DFT results

GFN1-xTB (tight binding) run on hcp copper finished: G_Hill = 18.52 GPa, VRH-averaged elastic modulus E = 51.24 GPa, stiffness matrix element C11 = 99.51 GPa, stiffness matrix element C12 = 63.93 GPa, stiffness matrix element C13 = 55.19 GPa, stiffness matrix element C33 = 109.2 GPa; vs expt.: Cu (Fm-3m): shear modulus = 44 GPa (approximate); Cu (phase not stated): Young's modulus = 120 GPa (173 K)